DFT results

* K$_{2}$AlF$_{5}$ (P4/mmm): HSE heat of formation -3.39 eV/atom
* Sr2AsCl (R-3m): GGA-PBEsol heat of formation -1.71 eV/atom